DFT results

the product complex of the gas-phase protolysis WH3F3 + H2 → WH4F2 + HF, singlet
functional: ωB97X-V
d(H–F) for the bond formed by the reaction: 0.95 Å
Mayer bond order for the hydrogen–fluorine bond established in the course of the reaction: 0.88

alpha-aluminum(III) oxide, Ru_i center, q = -1, S = 1/2, approximately C1 symmetry
functional: hybrid DFT (HSE06)
remark: this charge is never the stable one
total spin-up minus spin-down population of the Al atoms: 0.05 electrons
total spin-up minus spin-down population of the O atoms: 0.23 electrons
total spin-up minus spin-down population of the Ru atoms: 0.72 electrons

Ge(100)-(2×1), with one H on each dimer atom, C atom (in C4H10AlO; bonded to 3 H and Al) of the adsorbed product of the step Ge-H* + AlMe2(OiPr) → Ge-AlMe(OiPr)* + CH4, coverage 0.78 per nm²
functional: r2SCAN+rVV10
remark: the product may have lower forms
length of the C–H bond: 1.09 Å
length of the C–Al bond: 1.94 Å
height h above the top non-H atom of the adsorbate-free slab: 2.8 Å

amorphous oxide with a metal composition of In:Ga:Zn = 5:1:3, O atom (bonded to 4 In at 2.07 to 2.46 Å), undefected host, quenched structure no. 5
functional: DFT (r2SCAN)
remark: such values missed their lab check; a learned potential made the glass
C_Q(¹⁷O): 1.98 MHz
EFG asymmetry parameter η: 0.40

one B atom on free-standing monolayer h-BN with a four-atom hole (one N and its three neighbours) whose 6 rim atoms are replaced by O, where it lands
functional: rev-vdW-DF2 on r2SCAN+rVV10 geometries
remark: bonds of the sheet break open
total spin magnetic moment: 1 Bohr magnetons

near-interface Ga dangling bond (3 × N back bonds) with NH2 added, Si3N4 on polar Al0.25Ga0.75N faces, 0.6 Å deep in Al0.25Ga0.75N, measured from interface 1, its cation face (0001) adjoining Si3N4
functional: DFT (r2SCAN)
remark: one site in one model; shallow levels aren't counted; a lower structure may be missing; the passivant also bonds to other atoms; the carrier is trapped on other atoms nearby; its depth differs with its charge
charge state with minimum formation energy at the Al0.25Ga0.75N VBM: 1 e
favored charge state under n-type-limit conditions, EF = EC of Al0.25Ga0.75N: 0.00 e

amorphous indium-zinc oxide (1:3 In:Zn), O atom (neighbours Zn at 1.93 Å (which has 4 O), Zn at 2.01 Å (5 O), In at 2.11 Å (6 O), Zn at 2.23 Å (4 O); 3.99 Å from the defect) at interstitial H (charge -1; as H on metal; nearest metals Zn at 1.5 Å, Zn at 1.8 Å, Zn at 2.1 Å, Zn at 2.7 Å and Zn at 3.1 Å)
functional: r2SCAN ΔSCF
remark: not checked against measurements; a learned potential made the glass; usually not the lowest form at this charge; without the cell's charged background, about 0.2 eV higher per unit of positive charge
O 1s XPS binding energy shift vs. the mean over O atoms in the defect-free film: -0.24 eV

hexagonal lanthanum sesquioxide (space group P-3m1), O_i center, charge 0, at a 6-fold site of O, Ci but nearly C2h symmetry, local vibrational mode: the only one, mainly a stretch of O-O
functional: DFT (r2SCAN)
mode kinetic energy fraction on the defect O: 0.50
mode kinetic energy fraction on O at 1.45 Å from the defect's O: 0.50
polar angle θ of the displacement relative to c (defect O): 56 deg

orthorhombic elemental phosphorus (space group Cmce), black phosphorus structure, a < c < b, uniaxial tension along [001], other stresses relaxed
functional: r2SCAN+rVV10
stored elastic energy at 15% elongation: 62.0 meV atom⁻¹
stored elastic energy at 17.5% elongation: 81.7 meV atom⁻¹
stored elastic energy at 20% elongation: 103.1 meV atom⁻¹
stored elastic energy at 22.5% elongation: 126.0 meV atom⁻¹
stored elastic energy at 25% elongation: 149.8 meV atom⁻¹
stored elastic energy at 27.5% elongation: 173.8 meV atom⁻¹

nitrided SiO2 on (001) silicon, added S atom (bonded to 2 Si at 2.12 to 2.16 Å with an angle of 110°; 0.4 Å into the Si from the interface) at a regular Si-Si bond with added S (charge 0; 0.9 Å into the Si from the interface) in a stack
functional: hybrid DFT (HSE06)
remark: one small model of the interface
ground-state intrinsic atomic orbital charge q_IAO of S: -0.40 e

Mo-doped MgZnO2 (Pmc2₁) with 3.12% of the Zn sites replaced by Mo (6.6×10²⁰ cm⁻³), ordered alloy, periodic array of neutral dopants, at the undoped r2SCAN lattice, site symmetry 1, no spin-orbit coupling
functional: DFT (r2SCAN)
remark: not checked against measurements; another form is close in energy, and other methods may prefer it
band centre of the lowest spin-majority Mo d band within the conduction band, measured from the valence band maximum: 2.65 eV
lower band edge of the lowest majority-channel Mo d resonance in the conduction band with respect to the VBM: 2.51 eV
top of the lowest Mo d level for majority spin inside the conduction band, VBM-referenced: 2.82 eV
occupation of the lowest conduction-band Mo d level in the majority spin channel: 100 %
percentage of the lowest majority-spin Mo d level in the conduction band residing on Mo: 67 %

gas-phase OA reaction Rh(hfac)(CO)2 + CH3CH2I ⟶ Rh(C2H5)(hfac)I(CO)2, hfac: hexafluoroacetylacetonate
functional: r2SCAN-D4//ωB97X-D3(BJ)
remark: the same calculation in ωB97M-V missed its lab check on transition metals' reaction enthalpies
ΔrH(298 K): -27.4 kJ/mol

CdS (space group P63mc), wurtzite structure, in shear on (10-10) along [-12-10], other stresses relaxed
functional: DFT (r2SCAN)
shortest Cd–S bond length at peak stress among bonds present in the unstrained crystal: 2.53 Å
max. Cd-S interatomic distance at max. stress (zero-strain neighbor list): 2.59 Å

amorphous In-Ga-Zn oxide (In:Ga:Zn = 1:3:6), Zn atom (bonded to 4 O; 3.61 Å from the defect) at an O vacancy (charge 0; the missing O was bonded to 1 Ga and 2 Zn; nearest metals Zn at 1.3 Å, Ga at 1.6 Å, Ga at 2.8 Å, Zn at 2.9 Å and Zn at 3.4 Å)
functional: LAK on r2SCAN geometries
remark: such values missed their lab check; a learned potential made the glass
⁶⁷Zn quadrupolar coupling constant C_Q: -13.7 MHz

O_i close to the Ge(001)–Al2O3 boundary, 6.3 Å into the amorphous Al2O3 from interface 2, the lower (001) face of Ge against Al2O3, bonded to 1 Al + 1 O at charge 0
functional: TASK
remark: one site in one model; shallow levels aren't counted
stable charge state throughout the Ge band gap: 0.00 e

clean monoclinic HfO2(-111) surface, Zr atom (in C9H17N2Zr; bonded to 2 N and 5 C, and to 2 O of the surface) of the adsorbed product of the step ZrCp(NMe2)3 → Zr(C5H5)(NMe2)2* + NMe2*, surface coverage 0.76 nm⁻²
functional: r2SCAN ΔSCF on r2SCAN+rVV10 geometries
remark: its lab check passed, but had no case like this; its calibration, in a metal, may not carry over; the product may have lower forms; less sure for a transition metal in a compound
Zr 3d5/2 core-level binding energy (CLBE, from the surface's pre-adsorption vacuum level, aligned to one measured peak): 186.66 eV